Computed values

NbIr3 in Pm-3m by PBEsol+DMFT → largest long-lived d-shell local moment in the paramagnetic state 0.020 μ_B, largest instantaneous d-shell magnetic moment 1.692 μ_B, quasiparticle mass renormalization 1.010
Mn2OsSi in Pmmm, +1.2% (100) biaxial strain by PBEsol+DMFT → largest long-lived d-shell local moment in the paramagnetic state 2.630 μ_B, largest instantaneous d-shell magnetic moment 2.991 μ_B
FePd2Cu in P4/mmm by PBEsol+DMFT → largest long-lived d-shell local moment in the paramagnetic state 2.881 μ_B, largest instantaneous d-shell magnetic moment 3.005 μ_B
TiAl2 in P2_1/m by PBEsol+DMFT → largest long-lived d-shell local moment in the paramagnetic state 0.232 μ_B, largest instantaneous d-shell magnetic moment 1.667 μ_B, quasiparticle mass renormalization 1.171